r²SCAN+rVV10 with HSE06 band edges run on In2Se3-oct on PbI2 (remark: this method failed a lab check: barrier for holes) finished: valence band lineup (PbI2 measured from In2Se3-oct) = 0.081 eV
r²SCAN+rVV10 with HSE06 band edges run on 2D heterostructure BiClTe/HfS3 (remark: this method failed a lab check: barrier for holes) finished: valence band lineup (HfS3 measured from BiClTe) = -0.693 eV
r²SCAN+rVV10 with HSE06 band edges run on 2D heterostructure ZrSSe/PdSe2 (remark: this method failed a lab check: barrier for holes) finished: valence band lineup (PdSe2 measured from ZrSSe) = 0.310 eV
r²SCAN+rVV10 with HSE06 band edges run on 2D heterostructure BiClTe/GaSe (remark: this method failed a lab check: barrier for holes) finished: valence band lineup (GaSe measured from BiClTe) = -0.469 eV
r²SCAN+rVV10 with HSE06 band edges run on 2D heterostructure GeBi2Te4/MoSeTe (remark: this method failed a lab check: barrier for holes) finished: valence band lineup (MoSeTe measured from GeBi2Te4) = 0.243 eV
r²SCAN+rVV10 with HSE06 band edges run on 2D heterostructure PtSe2/BiTeCl (remark: unreliable, as it has next to no gap; this method failed a lab check: barrier for holes) finished: valence band lineup (BiTeCl measured from PtSe2) = -1.281 eV
r²SCAN+rVV10 with HSE06 band edges run on 2D heterostructure BiTeCl/MoTe2 (remark: unreliable, as it has next to no gap; this method failed a lab check: barrier for holes) finished: valence band lineup (MoTe2 measured from BiTeCl) = 2.035 eV
r²SCAN+rVV10 with HSE06 band edges run on 2D heterostructure phosphorene/PbBi2Te4 (remark: this method failed a lab check: barrier for holes) finished: valence band lineup (PbBi2Te4 measured from phosphorene) = -0.145 eV
r²SCAN+rVV10 with HSE06 band edges run on 2D heterostructure BiTeI/MoS2 (remark: this method failed a lab check: barrier for holes) finished: valence band lineup (MoS2 measured from BiTeI) = 0.073 eV
r²SCAN+rVV10 with HSE06 band edges run on 2D heterostructure BiITe/ZrSSe (remark: this method failed a lab check: barrier for holes) finished: valence band lineup (ZrSSe measured from BiITe) = -0.538 eV
r²SCAN+rVV10 with HSE06 band edges run on 2D heterostructure Bi2Te3/MoSi2N4 (remark: this method failed a lab check: barrier for holes) finished: valence band lineup (MoSi2N4 measured from Bi2Te3) = -0.445 eV
r²SCAN+rVV10 with HSE06 band edges run on 2D heterostructure HfSe3/PtSe2 (remark: this method failed a lab check: barrier for holes) finished: valence band lineup (PtSe2 measured from HfSe3) = -0.098 eV
r²SCAN+rVV10 with HSE06 band edges run on 2D heterostructure GeI2/PdS2 (remark: this method failed a lab check: barrier for holes) finished: valence band lineup (PdS2 measured from GeI2) = 0.102 eV
r²SCAN+rVV10 with HSE06 band edges run on 2D heterostructure Mo0.5W0.5Te2/BiTeI (remark: unreliable, as it has next to no gap; this method failed a lab check: barrier for holes) finished: valence band lineup (BiTeI measured from Mo0.5W0.5Te2) = -1.349 eV
r²SCAN+rVV10 with HSE06 band edges run on GeBi2Te4 on ZnPS3 (remark: this method failed a lab check: barrier for holes) finished: valence band lineup (ZnPS3 measured from GeBi2Te4) = -1.489 eV
r²SCAN+rVV10 with HSE06 band edges run on 2D heterostructure Bi2Te2S/PtSeS (remark: this method failed a lab check: barrier for holes) finished: valence band lineup (PtSeS measured from Bi2Te2S) = -0.981 eV